Computed values

Crystal; Space group; Method; Formation energy from the elements [eV/atom]
CaRhCoP2; I-4m2, tetragonal; MACE-MPA-0 (machine-learned potential); -0.90
Li4AgI5; R3m; r²SCAN; -1.29